Simulation summary

[DFT-PBEsol] CdSiP2, (11-20) film, about 8 Å thick (on the ordered crystal's own axes): electron affinity = 4.67 eV
[HSE06@PBE] cadmium stannate, (010)-oriented film, t ≈ 10 Å, outermost Cd atoms replaced with Mg: electron affinity = 5.04 eV
[DFT-r2SCAN] ordered In0.5Al0.5P (P3m1), (11-20) surface, 6.0 Å thick: electron affinity = 4.34 eV
[vdW-DF-cx] ordered Sc0.5Al0.5N (R3m), (11-20) surface, 6.5 Å thick: electron affinity = 2.03 eV